Calculated properties

* Bi(0001)/La2O2S(0001) stack: r2SCAN+rVV10 with HSE06 band edges (remark: this method failed a lab check: a barrier's change between two metals on one substrate) n-type Schottky barrier 2.43 eV, p-type Schottky barrier 1.66 eV
* film of Pt(111) on LaOF(101): r2SCAN+rVV10 (remark: this method failed a lab check: work of separation) interface separation energy 1.22 J/m²
* I-42d CuGaS2(101) on P-43m Cu3TaSe4(110): r2SCAN+rVV10 interface separation energy 0.706 J/m², shortest film–substrate distance 2.14 Å, interface dipole potential step ΔV 0.974 eV
* P-3m1 PdTe2(0001) on I-42d CdGeAs2(110): r2SCAN+rVV10 with HSE06 band edges (remark: this method failed a lab check: a barrier's change between two metals on one substrate) n-type Schottky barrier 0.0357 eV, p-type Schottky barrier 0.418 eV